Calculated properties

CeNiAs (P-6m2)
functional: DFT-r2SCAN
n(As 4s) per atom summed over filled states: 1.5
centre of gravity of the occupied As 4s states with respect to the Fermi energy: -11.45 eV
n(As 4p) per atom summed over filled states: 3.7
centre of gravity of the occupied As 4p states with respect to the Fermi energy: -3.60 eV